Crystal & Space group & Case & Theory & Remark & Work function [eV] & measured \\
\hline
MoHfN2 & P-6m2 & (11-20) slab, 7.4 Å film & vdW-DF-C09 & - & 3.75 & - \\
SnCuO2 & P4mm & 2D sheet, 1 layer & vdW-DF2 & doubtful & 5.47 & - \\
Ni2Ti2GeSi & Pmn21 & (100) slab, 5.6 Å film & DFT-PBE & - & 4.50 & - \\
Nb5Te4 & I4/m & (001) surface, 5.4 Å film & DFT-PBEsol & - & 4.14 & - \\
S & Pm-3m & (11-20) slab, 12.5 Å film & PBEsol+D3(BJ) & - & 5.19 & S (Fddd): work function = 5.4 eV \\
GeSb2Se4 & - & 2D sheet, under +2.4% of biaxial strain in its plane & PBE+D2 & - & 5.74 & - \\
MoW & Cmmm & (010) slab, 9.0 Å film & DFT-PBE & - & 4.73 & - \\
GeSiCSn & P3m1 & (11-20) slab, 5.6 Å film & DFT (LDA) & - & 5.17 & - \\
ZrCu2P2 & P-3m1 & (0001) slab, 6.1 Å film & DFT (LDA) & - & 4.64 & - \\
Re & P63/mmc & (10-10) slab, 9.6 Å film & DFT-PBE & - & 4.85 & Re (hcp, P63/mmc): work function = 4.95 eV (polycrystal, approximate) \\
CoNbTe2 & - & Ni atom occupying a Co lattice site in a sheet, 1 in 8 & revPBE & - & 4.29 & - \\
Al6NiRu & P-6m2 & (11-20) slab, 4.2 Å film & DFT-PBE & - & 4.51 & - \\